Computed values

Au8Mn3Cu (C2/m) by HSE => heat of formation -0.25 eV per atom
Rb₃P (trirubidium phosphide) (P6₃/mmc, No. 194) by BLYP => softest optical mode frequency at q = 0 (negative if unstable) 37.01 cm⁻¹
BeZn₃Te₄ (Pm, No. 6) by HSEsol+SOC => calculated electronic band gap 2.19 eV
Pb₂MgSnSe₄ (P2/m, No. 10) by GGA-PBEsol => mean atomic volume 25.9 A^3/atom